First-principles data

GaRuO4 in P21/c by r²SCAN -> density 6.29 g/cc, energy relative to competing phases 5 meV/atom, E_coh per atom 4.88 eV atom⁻¹